{"compound": "otherwise clean InSb(110)", "system": "reaction CH3* + H* → CH4(g) (recombinative desorption) at two bonded surface atoms (In-CH3 and Sb-H), 1.80 nm² cell", "method": "r2SCAN+rVV10", "Bader charge of the reacting Sb atom at the transition state [e]": -0.33, "Bader charge of the reacting In atom at the transition state [e]": 0.69, "Bader charge of the reacting H atom at the transition state [e]": -0.08, "Bader charge of the reacting C atom at the transition state [e]": -0.36}